Calculated properties

Compound  Space group  Functional  Shear modulus G [GPa]  Modulus of elasticity in tension [GPa]
SrLaSn2SiP3S12  P1  r²SCAN  17  42
Al2Si5C5N2  R3m, rhombohedral  r²SCAN  175  416
Ti3Tl  Pm-3n  r²SCAN  63  159
Cu3Ga  P63/mmc, hexagonal  r²SCAN  51  137
Ga2SnSe3  R3m, rhombohedral  r2SCAN+rVV10  16  39
AgSbSe  Pnma, orthorhombic  r2SCAN+rVV10  8  24
Sc2CoBe3  R-3m, rhombohedral  r²SCAN  63  158
PaTcGe  P-62m, hexagonal  r²SCAN  57  153